Computed values

formula & space group & system & theory & off-diagonal fraction κOD/κL at 300 K (phonon Boltzmann transport, MLFF) [%] & 4ph share of the total scattering rate of heat-carrying phonons at 300 K (phonon BTE with an ML potential) [%] & MFP below which phonons contribute 50% of κ_lat at 300 K (ML potential, BTE) [nm] & lattice thermal conductivity along the a axis at 300 K from the Boltzmann transport equation with a machine learning interatomic potential [W/mK] & κL along b at 300 K (BTE, MLIP) [W/mK] & MLIP-based BTE lattice thermal conductivity along c at 300 K [W/mK] \\
\hline
BeMg₃Se₄ & #121 & temperature: 300 & Boltzmann equation in PET-MAD, on a structure that the potential relaxed and DFT didn't & 0.56 & 11.4 & 170.0 & 21.05 & 21.05 & 18.90 \\